Calculated properties

formula	symmetry	case	functional	remark	result
adsorbate-free Mo (110) facet	-	C atom (bonded to H and 2 C, and to Mo of the surface; C-C 1.43 to 1.45 Å, C-surface Mo 2.58 Å; one of 2 alike) of intact adsorbed benzotriazole, surface coverage 0.89 nm⁻²	RPBE ΔSCF on r2SCAN+rVV10 geometries	not checked against measurements	core-level C 1s binding-energy shift (relative to C bonded to H and 2 C in gaseous benzotriazole, 1.38 and 1.41 Å from its heavy neighbours, after adding the adsorbate-free surface's work function) -1.43 eV
TiO2 (anatase, 16 f.u.) with Ti partially replaced by 1 Al and 1 V	-	minimum-energy configuration among those examined, at zero applied stress	DFT (PBEsol)	the same calculation in r2SCAN+rVV10 missed its lab check; these methods wrongly put other TiO2 phases below rutile	energy relative to rutile -36.5 meV per formula unit
Si–Si bond oxidation in SiH(SiH3)F-SiH3 (Si cluster model) by aqueous HO2⁻	-	microsolvated by 3 additional H2O, c(etchant) = 1 mol/L, oxidation in multiple steps	PBE0-D3(BJ)/SMD//B3LYP-D4	this method missed its lab check; the change with temperature is unreliable; rough, as its top isn't a saddle	log₁₀(k_TST/s⁻¹) per bond (80 °C, [etchant] = 1 M) 7.4
amorphous In-Ga-Zn oxide (In:Ga:Zn = 5:1:6)	-	O atom (bonded to 1 Ga and 2 Zn at 1.85 to 1.99 Å), defect-free, quenched sample 2	LAK on r2SCAN geometries	such values missed their lab check; a learned potential made the glass; the sign means little, as η is near 1	nuclear quadrupole coupling constant C_Q of ¹⁷O 2.14 MHz
Zr4Al3	P6/mmm, hexagonal	Zr self-interstitial (Zr_i), displacing one Al atom from its lattice site	RPBE + dilute-defect thermodynamics	not checked against measurements	low-T effective defect formation energy, E_f^eff, for the on-stoichiometry crystal 4.58 eV
adsorbed NF3 on clean NiAl(110)	-	molecularly adsorbed at 1.08 per nm²	rev-vdW-DF2	the same calculation in r2SCAN+rVV10 missed its lab check; at best metastable, as a reacted form is lower in r2SCAN+rVV10	E_slab+ads − E_slab − E_ads,free -0.13 eV
hydroxylated monoclinic HfO2(-111), with 2.3 terminal OH and 2.3 bridging OH per nm²	-	band of the bend of OH bonded to two Hf and Mo (the lower in wavenumber of 2 such; one mode per cell) at the reacting site after the step Mo(CO)6 → Mo(CO)5* + CO, 1.3 nm² cell	r2SCAN+rVV10	not checked against measurements; the product may have lower forms	surface-normal component of the infrared intensity per cell 2.2 km/mol
AlMe3 adsorbed on bare rutile GeO2(110)	-	coverage 0.93 per nm², reacted: split into AlCH3 (on O) and 2 × CH3 (on Ge), 2 Al-C bonds opened	r2SCAN+rVV10	not checked against measurements; depends on the slab's thickness; counts from the monomer, though the vapour can be largely dimers; other products may be lower	adsorption energy of the reacted state relative to the gas-phase molecule (negative if exothermic) -3.90 eV
reaction 2 NiCp2(g) + SiH3CH3(g) → Ni2Si(s) + 4 CpH(g) + 1/2 C2H4(g)	-	-	ωB97M(2) with measured sublimation enthalpies and rev-vdW-DF2's formation energy of the solid	the same calculation in ωB97M-V missed its lab check	enthalpy of reaction at 298 K -0.56 eV
MFM capacitor at V = 0 (film: Pca21 Hf0.5Zr0.5O2 (001), both electrodes: TiN (111) with Ti termination)	-	8 cation planes thick, ordered alloy, rock-salt TiN strained to fit the film, abrupt single-domain model, polarization counted from cubic fluorite, with 1/6 O added for each outermost cation at its top interface, at the top electrode	PBEsol with a finer k-mesh on r2SCAN+rVV10 geometries	the same calculation in r2SCAN+rVV10 missed its lab check; sensitive to spin; includes any change in the interface's bonding	change in electron Schottky barrier height on polarization reversal (P away from minus toward the electrode) -0.09 eV
Au on Ta's site in amorphous Ta50N32O18	-	mean over sites	PBEsol on r2SCAN geometries	not checked against measurements; a learned potential made the glass; only 1 site gave a value; sites were chosen for an easy hop of the host's atom	vacancy-hop activation energy relative to Ta self-diffusion (migration barrier difference minus binding energy) 0.13 eV
bare rutile TiO2(110)	-	reaction Ti* + CF3COOH(g) → Ti(CF3COO)* + H* (on O) at a top Ti atom (originally bonded to 5 O), 1.15 nm² cell	rev-vdW-DF2//r2SCAN+rVV10	not checked against measurements; sensitive to the slab's thickness	reaction energy for uptake of the ligand -1.95 eV
H-terminated Si0.5Ge0.5(100)-(2×1) surface with one H per dimer atom	-	etch step (*Si)GeF3 + HF(g) → *SiH + GeF4(g) (HF breaking the last Ge-Si back bond; once the site has reacted with 2 HF), initial first coordination shell of one Ge: F at 1.72, 1.74, 1.74 Å and Si at 2.39 Å, in-plane cell area 1.22 nm²	transition-state theory on r2SCAN+rVV10	this method missed its lab check on barriers; a lower path may exist; one random arrangement of the alloy	log10 of the reaction rate per free site (s⁻¹) from the gas at 1 Torr and 25 °C -22.5; log10 of the reaction rate per free site (s⁻¹) from the gas at 1 Torr and 250 °C -11.8; log10 of the reaction rate per free site (s⁻¹) from the gas at 1 Torr and 600 °C -5.9; lg(k/s⁻¹) at 25 °C, reactant already adsorbed -19.3; lg(k/s⁻¹) at 250 °C, reactant already adsorbed -5.8; lg(k/s⁻¹) at 600 °C, reactant already adsorbed 1.3
gas-phase EI fragmentation HNC + e⁻ → [NH]⁺ + C + 2e⁻	-	parent molecule: hydrogen isocyanide	CCSD(T)//ωB97X-D3(BJ)	a ground state's spin is unsure; spin-contaminated	minimum energy thermochemically required for the reaction at 0 K 22.46 eV
InGaZnO4 in the amorphous phase	-	H atom (of a hydroxyl; nearest O at 0.971 and 2.33 Å; its O has Ga at 2.01 Å (which has 5 O), Zn at 2.01 Å (4 O), Zn at 2.10 Å (5 O)) at interstitial H (charge +1; as a hydroxyl; nearest metals Ga at 2.4 Å, Zn at 2.4 Å, Zn at 2.5 Å, Zn at 2.8 Å and Ga at 2.9 Å)	LAK on r2SCAN geometries	such values missed their lab check, which had only other elements; a learned potential made the glass	²H QCC (C_Q) 0.281 MHz; EFG tensor asymmetry 0.06
indium gallium oxide (amorphous, 2 In per 1 Ga)	-	In atom (neighbours O at 2.09, 2.13, 2.14, 2.18, 2.25 and 2.50 Å; nearest metal Ga at 3.04 Å; 3.87 Å from the defect) at an O vacancy (charge +1; the missing O was bonded to 1 In and 2 Ga; nearest metals Ga at 1.8 Å, Ga at 2.1 Å, In at 2.3 Å, In at 3.1 Å and In at 3.5 Å)	HSE06 on r2SCAN geometries	not checked against measurements; a learned potential made the glass; it may ionize in a larger cell; this method's Ga and In couplings were 30 to 70% too small in two measured radicals; the isotropic part lacks core polarization; this form is never the stable one in HSE06	¹¹⁵In hyperfine tensor average (A_xx + A_yy + A_zz)/3 49.4 MHz; principal value of A(¹¹⁵In) with the smallest magnitude 49.0 MHz; ¹¹⁵In hyperfine coupling tensor principal component (intermediate in magnitude) 49.6 MHz; principal hyperfine parameter A_ii of ¹¹⁵In (largest in magnitude) 49.6 MHz
one H2 molecule on free-standing monolayer h-BN with a ten-atom hole (two fused rings) whose 8 rim atoms each carry one H	-	the relaxed defect's two sides differ, and one is called the upper	rev-vdW-DF2 on r2SCAN+rVV10 geometries	r2SCAN+rVV10 missed its lab check on the few such cases measured	adsorption energy (in its physisorption well on the upper side, negative if bound) -0.069 eV
silanol-terminated SiO2 (α-cristobalite, (101) face) with 4.9 single ≡Si–OH sites per nm²	-	C atom (in a molecule with no bond to the surface; bonded to 2 O and C) of intact adsorbed CF3COOH, surface coverage 0.61 nm⁻²	r2SCAN ΔSCF on r2SCAN+rVV10 geometries	not checked against measurements	ΔBE_initial-state(C 1s) vs. C bonded to 2 O and C in CF3COOH(g) 0.48 eV
thermal ALD of Al3Ti on Al-terminated Al3Ti(110) from Ti(N(CH3)2)3Cp, then Al(CH3)3, then H2	-	doses: 10 Pa for 2 s then 100 Pa for 10 s then 100 Pa for 10 s, with 5 s purges	a mean-field microkinetic model on r2SCAN+rVV10//rev-vdW-DF2 (worse than guessing on published processes)	this model missed its lab check; the model has no sink for the precursor's carbon, so any that stays limits growth; saturation is unsure, as dense layers rebuild the surface; no growth of Al3Ti, with solid TiC favoured; that may be false, as this functional puts deposition too far uphill	net GPC (Al, 100 °C) 0.00 atoms/nm²; net GPC (Ti, 100 °C) 0.00 atoms/nm²
an adlayer of hfac on Ir(211)	-	1.82 nm² cell, hfac: hexafluoroacetylacetonate	RPBE//rev-vdW-DF2	not checked against measurements	mean formation energy per adsorbate at 0.5 per nm², referenced to H2O(g), CH4(g), HF(g) and H2(g) 10.65 eV; mean formation energy per adsorbate at 1.1 per nm², referenced to H2O(g), CH4(g), HF(g) and H2(g) 10.67 eV; mean formation energy per adsorbate at 1.6 per nm², referenced to H2O(g), CH4(g), HF(g) and H2(g) 10.92 eV; mean formation energy per adsorbate at 2.2 per nm², referenced to H2O(g), CH4(g), HF(g) and H2(g) 11.17 eV; mean formation energy per adsorbate at 2.7 per nm², referenced to H2O(g), CH4(g), HF(g) and H2(g) 11.61 eV
β-Si3N4(0001) surface terminated with 6.0 NH2 and 6.0 NH per nm²	-	band of the C-H stretch of CH3 bonded to N (mixed with the symmetric C-H stretch of CH3 bonded to N; the 3rd highest in wavenumber of 3 such; 2 modes per cell) at the reacting site after the step N-H* + Hf(NMe2)4 → N-Hf(NMe2)3* + HNMe2, simulation cell of 1.5 nm²	DFT (PBEsol)	such values missed their lab check in r2SCAN+rVV10; the product may have lower forms	mean harmonic wavenumber weighted by IR intensity 2820 1/cm
InAl7N8	Cm, monoclinic	P-on-N substitution (P_N), chemically ordered alloy, 2a site, 4 Al neighbors, mean bond length 1.94 Å	HSE06 hybrid DFT	this charge state isn't settled	r_min(P–N), charge state q = +6 1.69 Å; distance of the P atom from the lattice site, charge +6 1.57 Å; r_min(P–N), charge state q = +2 1.84 Å; distance of the P atom from the lattice site, charge +2 0.37 Å; r_min(P–Al), charge state q = +1 2.28 Å; distance of the P atom from the lattice site, charge +1 0.06 Å
AlMe3 adsorbed on Si(111), with one CH3 on each top Si atom	-	molecularly adsorbed at 0.87 per nm²	r2SCAN+rVV10	-	shortest non-bonded adsorbate Al to surface C distance 2.93 Å
gaseous Co(C9H15O2)3 (C9H15O2 has SMILES CCCCC(C(C)=O)=C(C)[O-])	-	from the crystal with space group P-1, 2 formula units per primitive cell	rev-vdW-DF2	-	permanent dipole moment 1.24 D; lowest vibrational frequency in the harmonic approximation 7 1/cm; d_avg(Co–O) 1.876 Å